Computed values

Task: estimate the PET-MAD-S 1.6 (machine-learned potential) result for Ta2NbV3N6 (space group #157).
Answer: bulk modulus 237 GPa